Calculated properties

Crystal & Space group & Functional & Remark & ΔH$_{f}$ [eV atom⁻¹] \\
\hline
GaB5N5P & P3m1 & PET-MAD-S 1.6 (machine-learned potential) & doubtful: it includes the strain energy of another functional's geometry & -0.46 \\
rhombohedral Mg$_{3}$Pb$_{5}$S$_{7}$Se & R3m, rhombohedral & DFT (r2SCAN) & - & -0.97 \\
rhombohedral YLuScAlO$_{6}$ & R3, rhombohedral & DFT (r2SCAN) & - & -3.64 \\
GeZnTe2 & I4/mcm & PET-OMAD-S (machine-learned potential) & - & 0.12 \\